Calculated properties

When Ce2Cu2Zn(110) surface [C2/m] is calculated with r2SCAN, the work function φ is 2.80 eV.
We ran r²SCAN+rVV10 on the (010) surface of Cu2SnTe3 [Cc] and found that its work function φ is 5.16 eV.
We ran r2SCAN on Fe2Pt3(010) surface [Fdd2] and found that its work function φ is 4.51 eV.
We ran r²SCAN+rVV10 on V2C(01-11) surface [P-3m1] and found that its work function φ is 4.78 eV.
When TiMo2B2(111) surface [P4/mbm] is calculated with r2SCAN, the work function φ is 4.55 eV.
When LuAgGe(30-31) surface [P-62m] is calculated with r2SCAN, the work function φ is 3.95 eV.
When HfTaB3(101) surface [Cmcm] is calculated with r2SCAN, the work function φ is 4.09 eV.
When Ag2PbTeS2(130) surface [Imm2] is calculated with r²SCAN+rVV10, the work function φ is 4.74 eV.